First-principles data

1L-PdS₂/1L-WSSe by r²SCAN+rVV10 with HSE06 band edges -> ΔE_c (PdS₂ relative to WSSe) -0.647 eV